Simulation summary

Compound  Case  Functional  Remark  Adsorbate net charge from Bader analysis [e]  Adsorbate-induced shift of the vacuum level [eV]
hexafluoroacetylacetone (enol) adsorbed on fluorinated rutile SnO2(110), with 4.7 terminal F and 4.7 bridging F per nm²  adsorbed as the whole molecule, 0.78 per square nanometre  r2SCAN+rVV10  the gap nearly closes, so it's sensitive to the cell and method  0.03  -0.39